First-principles data

r2SCAN gives tetragonal BeAl2CSe2 (space group I-4m2) (temperature: 300) a lattice thermal conductivity along c at 300 K by the Boltzmann equation in r2SCAN of 32.33 W/(m K) and a rise in the lattice thermal conductivity in r2SCAN at 300 K with one isotope of each element of 16.8 %. r2SCAN+rVV10 gives orthorhombic PtGeS (space group Pca2_1) (temperature: 300) a lattice thermal conductivity along c at 300 K by the Boltzmann equation in r2SCAN of 29.06 W/(m K).